Simulation summary

| Crystal | Symmetry | Method | Formation energy per atom [eV/atom] |
|---|---|---|---|
| monoclinic hafnium triselenide | P2_1/m | HSE06+D3 | -1.21 |
| orthorhombic Bi2CuSbSe5 | Pnma | r2SCAN+rVV10 | -0.29 |
| hexagonal Hf5Ge3C | P6_3/mcm | DFT (r2SCAN) | -0.86 |
| orthorhombic Li2ZnZrSb8O16 | C222 | r2SCAN+rVV10 | -1.80 |